Calculated properties

compound, space group, method, theoretical VBM–CBM gap [eV]
SrFeSbO5, No. 55, HSE06, 3.03